First-principles data

Compound & Symmetry & Functional & Calculated electronic band gap [eV] \\
\hline
K2GeF4 & Cmcm, No. 63 & HSE06 & 3.37 \\
KZn2AsH2 & P2_1/m, No. 11 & HSE06 & 2.72 \\
CdBiSb & C2/m, No. 12 & r²SCAN+rVV10 & 0.00 \\
NaLi2AsO4 & Pmn2_1, No. 31 & HSE06 & 6.16 \\